First-principles data

Mo2SeTe3 (Pm, #6) by r2SCAN+D3(BJ) -> shortest distance from Mo to its first shell of neighbours 2.515 Å, longest distance from Mo to its first shell of neighbours 2.882 Å
Fe2Co4InAl (R-3m, #166), +3.6% biaxial strain in the (0001) plane by LDA -> largest spin moment on one atom 2.905 μB